Calculated properties

Rb2MnBrCl5 [I4mm] by HSE → calculated band gap Eg 1.78 eV
F6Mn2Zn [P4_2/mnm, no. 136] by HSE → calculated band gap Eg 4.56 eV
P2Se6SmTl [P2_1, no. 4] by HSE (remark: 4f levels left out) → calculated band gap Eg 2.09 eV
TlCdFe2Br8 [P1] by r²SCAN+U+rVV10 → calculated band gap Eg 1.22 eV
Mo2NaO12P3 [C2, no. 5] by HSE → calculated band gap Eg 1.89 eV
Au2GaInY [P4/nmm, no. 129] by r²SCAN → calculated band gap Eg 0.00 eV
KZn2Cl5 [P21/m] by HSE → calculated band gap Eg 5.72 eV
Er2O5S2Ti2 [I4/mmm, no. 139] by HSE (remark: 4f levels left out) → calculated band gap Eg 1.82 eV; vs observed: band gap 1.94 eV
antiferroelectric orthorhombic NaNbO3 [Pbcm, no. 57] by HSE → calculated band gap Eg 3.87 eV; vs observed: band gap 3.4 eV (photoconductivity)
Br3Cu4S [Pmn2_1, no. 31] by HSE → calculated band gap Eg 0.00 eV
C10H6Br2Cl2CuF2N2 [P2_1/c, no. 14] by r²SCAN+rVV10 → calculated band gap Eg 1.47 eV
C10H7NS [P-1] by HSE → calculated band gap Eg 4.04 eV
In3Mg3NiPd2 [P-62m, no. 189] by r²SCAN → calculated band gap Eg 0.00 eV
FePO4 [Cmcm] by HSE → calculated band gap Eg 3.39 eV
Ca2O9Rb2Si3 [Pc, no. 7] by HSE → calculated band gap Eg 5.79 eV
AlCuFeTi [F-43m, no. 216] by HSE → calculated band gap Eg 0.00 eV
PdRh2Te6 [P-31m, no. 162] by HSE → calculated band gap Eg 0.00 eV
Au2GeS3 [Cmc2_1, no. 36] by HSE → calculated band gap Eg 1.65 eV
CoO4SrY [Aem2, no. 39] by HSE → calculated band gap Eg 3.02 eV
PPdPu [P6_3/mmc, no. 194] by r²SCAN → calculated band gap Eg 0.09 eV
Rb2Pd3HfS6 [Fmmm] by HSE → calculated band gap Eg 2.19 eV
BiKLi2 [Pmmn, no. 59] by r²SCAN+rVV10 → calculated band gap Eg 0.75 eV
Ba3ErSb3 [C2/c, no. 15] by HSE (remark: 4f levels left out) → calculated band gap Eg 0.67 eV
PdCuAu [Cmcm] by HSE → calculated band gap Eg 0.00 eV